First-principles data

the gas-phase ligand exchange Cu(P(CH3)3)Cp + AlH3 → CuH(P(CH3)3) + AlH2Cp
functional: ωB97M-V//ωB97X-D3(BJ)
remark: not checked against measurements
reaction enthalpy at 298 K: 32.7 kJ/mol
Gibbs energy of reaction at 100 °C and 1 bar: 26.9 kJ/mol
Gibbs energy of reaction at 200 °C and 1 bar: 24.8 kJ/mol
Gibbs energy of reaction at 300 °C and 1 bar: 22.6 kJ/mol
Gibbs energy of reaction at 400 °C and 1 bar: 20.3 kJ/mol

P42/nmc-phase ZrO2 whose cation sites are 3.12% Ba and whose O sites are 1.56% vacant, the vacancies compensating the dopant, clamped to the polar phase's (001) plane at 0% biaxial strain, in its own lowest orientation, one quasi-random Zr31BaO63 cell
functional: LDA
remark: the same calculation in r2SCAN+rVV10 missed its lab check; linear only in small fields
mean static permittivity (at fixed strain): 47.9
static permittivity normal to the film (at fixed strain, with its fourfold axis in the film's plane): 59.3
lowest principal static permittivity (at fixed strain): 22.6
middle principal static permittivity (at fixed strain): 54.1
highest principal static permittivity (at fixed strain): 67.0

amorphous indium gallium zinc oxide with an atomic ratio of In:Ga:Zn = 10:1:1, In atom (neighbours O at 2.12, 2.14, 2.16, 2.18 and 2.63 Å; H at 1.92 Å; nearest metal Ga at 3.11 Å; 1.92 Å from the defect) at interstitial H (charge -1; as H on metal; nearest metals In at 1.9 Å, In at 2.0 Å, Ga at 2.8 Å, Ga at 3.0 Å and In at 3.1 Å)
functional: r2SCAN ΔSCF
remark: not checked against measurements; a learned potential made the glass; usually not the lowest form at this charge; without the cell's charged background, about 0.2 eV higher per unit of positive charge
core-level In 3d binding-energy shift (relative to its element's mean in the defect-free film): 0.11 eV

trimolybdenum silicide (space group Pm-3n, No. 223), suspended 0.48 nm diameter [100]-oriented nanowire, 6 atoms per repeat, as Mo4Si2
functional: r2SCAN
theoretical band gap: 0.31 eV
experiment: undoped Mo3Si (Pm-3n): band gap = 0 eV (a metal, no gap)

Br substituting for one Ru atom at a depth of 2.1 Å in Ru(0001)
functional: rev-vdW-DF2
height of Br above the clean surface's top atoms: -2.24 Å
displacement of Br from the lattice site: 0.19 Å
distance from Br to the nearest Ru: 2.55 Å
Bader charge of Br: -0.17 e
largest displacement of a host atom: 0.08 Å

4H-SiC:Te (P63mc, [Te] = 3.0×10²¹ cm⁻³, 6.25% of C sites), periodic array of neutral dopants, site beside 4 Si (hexagonal), at the undoped r2SCAN lattice, site symmetry 3m, no spin-orbit coupling
functional: HSE06 on r2SCAN geometries
remark: not checked against measurements
theoretical band gap of the undoped host: 3.137 eV

Si0.5Ge0.5(100)-(2×1) with the dangling bond of each dimer atom saturated by one Cl, reaction Cl* + Ge2H6 → H* + GeH2(GeH3)Cl, 1.22 nm² cell
functional: ωB97M-V//r2SCAN+rVV10
remark: not checked against measurements; one random arrangement of the alloy
reaction energy (from the separated reactants to the adsorbed products): -0.17 eV
reaction energy (from the separated reactants to the separated products): 0.22 eV
desorption energy of the gaseous product: 0.38 eV

Si-N bond breaking by H2O in the water-solvated Si(OH)3-NHCH3 cluster model of SiCN, 3 further explicit waters, in pure water, associative path
functional: LC-ωPBE-D3(BJ)/SMD//B3LYP-D4
remark: this method missed its lab check; in ωB97M-V/SMD it lies below a neighboring minimum, so is no barrier from that side
Gibbs energy of the first transition state relative to the separated reactants (Si-O forms and H transfer, 25 °C): 48.3 kJ/mol
Gibbs energy of the second transition state relative to the separated reactants (2 H transfers, 25 °C): 41.4 kJ/mol

Cu(100)-supported Ni5 cluster, lowest heaped or upright form
functional: r2SCAN+rVV10
shortest Ni-Ni distance within the cluster: 2.31 Å
shortest distance to a surface Cu atom: 2.42 Å
net Bader charge on the cluster: 0.04 e
net Hirshfeld spin moment on the cluster: 4.5 μB
adhesion energy against the free cluster frozen in this shape (positive if bound): 9.21 eV

(Li, In)-codoped w-ZnO with Li on 8.33% and In on 8.33% of cation sites, stress-free, one quasi-random Zn40Li4In4O48 cell
functional: HSE06
remark: not checked against measurements
longitudinal sound speed along c at open circuit: 5.70 km/s

WO3(001) (monoclinic, clean surface), ordered monolayer of the carboxylic acid C5H10O2 (R-COOH → RCOO* + H*, R = butyl, H* on a surface anion), 3.69 molecules per nm², 2 per cell
functional: rev-vdW-DF2
remark: this kind of calculation missed its lab check; such tilts were far too large; protons moved, so the layer isn't quite the equation's product
mean tilt of the tails from the surface normal: 41.5 degrees

N_O in amorphous In-Ga-Zn-O (In:Ga:Zn = 4:1:1), at an O site originally bonded to In at 2.07 Å, In at 2.10 Å, In at 2.23 Å
functional: HSE06
remark: a learned potential made the glass; not checked against measurements, and a related check on crystals missed; one site in one model
transition level above valence band (+1/-1): 2.09 eV

splitting of a free LaI2(OH) molecule into neutral LaI(OH) and I fragments
functional: PBE0-D3(BJ)//ωB97X-D3(BJ)
remark: not checked against measurements
bond dissociation energy at 0 K: 3.90 eV

oxygen interstitial in melt-quenched amorphous InGaZnO4 (270 K/ps), at a site where it rests at charge 0 as a peroxide ion, with O bonded to Zn at 2.00 Å, In at 2.09 Å, and O bonded to In at 2.12 Å, Zn at 2.27 Å, Zn at 2.32 Å, Fermi level at the conduction band minimum, against ½O2
functional: HSE06 (relaxed in HSE06)
remark: a learned potential made the glass; not checked against measurements, and a related check on crystals missed; one site in one model
formation energy (charge 0): 0.78 eV

gas-phase abstraction Ru(C6H6)(chd) + CH3 → Ru(cyclo[CH2CHCHCHCHCH])(C6H6) + CH4, chd: 1,3-cyclohexadiene
functional: ωB97X-D3(BJ)
activation entropy at 298 K and 1 bar (from separated reactants, doublet path): -147.8 J/(mol K)
zero-point contribution to the activation enthalpy (from separated reactants, doublet path): -3.1 kJ/mol

c-silicon, v_Si–Al_Si complex, charge 0, spin 1/2, about C2h symmetry, nucleus: Si with 4 Si at 2.35 to 2.36 Å, 3.96 Å from the atom with the most spin, mean of 4 alike
functional: HSE06
remark: sensitive to the k-mesh
net spin on the atom (in its Voronoi cell): 0.020 electrons
net s spin on the atom (in its PAW sphere): 0.001 electrons
net p spin on the atom (in its PAW sphere): 0.009 electrons

amorphous MoO3, OH coverage 4.1 nm⁻² (native MoOx model), reaction O-H* + HfCp(OMe)3 → O-Hf(OMe)3* + CpH (HfCp(OMe)3 = (cyclopentadienyl)trimethoxohafnium), 1.46 nm² cell
functional: r2SCAN+rVV10
remark: this method missed its lab check on barriers; includes a rearrangement of the surface; one patch of a glass that a learned potential made
activation barrier (from the adsorbed state): 1.08 eV

the reaction H2* + O* → OH* + H* on Mo/Si-terminated tetragonal MoSi2(110)
functional: harmonic transition-state theory on optB88-vdW//rev-vdW-DF2
remark: the same calculation in rev-vdW-DF2 missed its lab check on barriers
log10 of the forward rate constant in s⁻¹ (200 °C, per site at unit coverages): 1.5
log10 of the forward rate constant in s⁻¹ (300 °C, per site at unit coverages): 3.3
log10 of the forward rate constant in s⁻¹ (400 °C, per site at unit coverages): 4.7
log10 of the backward rate constant in s⁻¹ (300 °C, per site at unit coverages): 8.6

reaction cyclo[CH2CHCHCHCHCH]* → C6H6* + H* on Rh(111) precovered with 7.9 CO per nm², 1.01 nm² cell
functional: RPBE//rev-vdW-DF2
activation barrier from the adsorbed reactant: 0.44 eV
reverse activation barrier from the separately adsorbed products: 0.93 eV
energy of the transition state less that on the clean surface, both relative to the gas: 1.81 eV

LiGe (space group I41/a, No. 88), r2SCAN structure
functional: r2SCAN
remark: its Fermi surface is small, so slight doping could change this greatly
product ρλ of resistivity and mean free path (constant mean free path, along a): 152 ×10⁻¹⁶ Ω m²
product ρλ of resistivity and mean free path (constant mean free path, along c): 183 ×10⁻¹⁶ Ω m²
product ρλ of resistivity and mean free path (constant mean free path, from the conductivity's mean over directions): 161 ×10⁻¹⁶ Ω m²

splitting of a free AsHBr2 molecule into neutral AsHBr and Br fragments
functional: PBE0-D3(BJ)//ωB97X-D3(BJ)
remark: not checked against measurements
bond dissociation energy at 0 K: 2.62 eV

the gas-phase dissociative electron attachment e⁻ + CHFCl → CFCl + H⁻
functional: r2SCAN-D4//ωB97X-D3(BJ)
remark: not checked against measurements
thermochemical threshold energy at 0 K: 2.72 eV

a free-standing (101) film of 8 cation layers cut from tetragonal (P42/nmc) Hf0.5Zr0.5O2, indexed on a 3.6 × 3.6 × 5.2 Å cell, Hf and Zr in alternate planes, with 4 × (O replaced by 2 F) on each face per 45 Å² cell
functional: r2SCAN+rVV10
remark: not checked against measurements; the film left that phase as it relaxed, and what it became depends on the search
mean bond length of O bound to 3 cations (at the face with the lower vacuum level): 2.06 Å
mean Bader charge of O bound to 3 cations (at the face with the lower vacuum level): -1.25 e
mean bond length of O bound to 4 cations (at the face with the lower vacuum level): 2.19 Å
mean Bader charge of O bound to 4 cations (at the face with the lower vacuum level): -1.33 e

dipolar dissociation (DD) channel e⁻ + Nb(SH)2 → [SH]⁻ + [Nb(SH)]⁺ + e⁻ (gas phase)
functional: CCSD(T)//ωB97X-D3(BJ)
remark: not checked against measurements
thermochemical threshold energy at 0 K: 8.56 eV

monomeric trimethylaluminum on bare TiC(100), coverage 0.82 per nm², intact
functional: rev-vdW-DF2
remark: the same calculation in r2SCAN+rVV10 missed its lab check; counts from the monomer, though the vapour can be largely dimers
adsorption energy (negative if bound): -1.68 eV

Si-terminated TaSi2(10-12) with an adlayer of Ta atoms, 1.53 nm² cell
functional: RPBE//rev-vdW-DF2
remark: not checked against measurements; lies above a mixture of thinner and denser layers in rev-vdW-DF2
mean formation energy per adsorbate (2.0 per nm², against Ta(s)): 0.62 eV

Rh8Zn5B4 (space group Cmmm), r2SCAN structure, axes c < a < b
functional: HSE06
product ρλ of resistivity and mean free path (constant mean free path, along a): 20.4 ×10⁻¹⁶ Ω m²
product ρλ of resistivity and mean free path (constant mean free path, along b): 34.6 ×10⁻¹⁶ Ω m²
product ρλ of resistivity and mean free path (constant mean free path, along c): 11.5 ×10⁻¹⁶ Ω m²
product ρλ of resistivity and mean free path (constant mean free path, from the conductivity's mean over directions): 18.2 ×10⁻¹⁶ Ω m²

solid Ti(C5H10NO2)4 (C5H10NO2 has SMILES CCN(CC)C(=O)[O-]), molecular crystal, space group P21/c, 4 formula units per primitive cell, an ordered model of a disordered crystal
functional: rev-vdW-DF2
density: 1.326 g/cm³
lattice constant along the unique axis: 11.629 Å

antipolar orthorhombic (Pbca) HfO2 with Ce on 12.5% of the cation sites, with the dopants filling adjacent cation planes in turn, normal to the polar phase's c axis, stress-free, Hf28Ce4O64 cell
functional: PBEsol
remark: not checked against measurements
energy relative to the polar Pca21 phase: -12.5 meV per formula unit

α-cristobalite SiO2(101) at a single-silanol coverage of 4.9 groups/nm², etch step (*O)3SiH + HCl(g) → (*O)3SiCl + H2(g) (HCl replacing H), 1.63 nm² cell
functional: transition-state theory on HSE06-D3(BJ)//r2SCAN+rVV10 with a CCSD(T) cluster correction
remark: r2SCAN+rVV10 missed its lab check on barriers
log10 of the rate of crossing the barrier in s⁻¹ (from the gas at 1 Torr, per free site, 25 °C): -24.3
log10 of the rate of crossing the barrier in s⁻¹ (from the gas at 1 Torr, per free site, 250 °C): -12.8
log10 of the rate of crossing the barrier in s⁻¹ (from the gas at 1 Torr, per free site, 600 °C): -6.5
log10 of the rate constant of crossing the barrier in s⁻¹ (from the adsorbed state, 25 °C): -22.0
log10 of the rate constant of crossing the barrier in s⁻¹ (from the adsorbed state, 250 °C): -7.3
log10 of the rate constant of crossing the barrier in s⁻¹ (from the adsorbed state, 600 °C): 0.6

aqueous oxidation of the Si-Si bond of Si(SiH3)(OH)2-SiH3 (a cluster model of silicon) by peracetic acid with HF, 3 further explicit waters, etchant at 1 mol/L, its parts already together, multistep oxidation
functional: LC-ωPBE-D3(BJ)/SMD//B3LYP-D4
remark: this method missed its lab check
Gibbs energy barrier at 25 °C (largest rise from the reactants or any minimum reached first): 92.0 kJ/mol
log10 of the Eyring rate per bond in s⁻¹ (25 °C, 1 mol/L of preassociated etchant): -3.3

gas-phase ligand-exchange intermediate (reactants ZnCl2 + AlI3, products ZnClI + AlClI2), singlet, with both the old and the new bonds
functional: PBE0-D3(BJ)//ωB97X-D3(BJ)
remark: not checked against measurements
enthalpy at 298 K relative to the separated reactants: -130.1 kJ/mol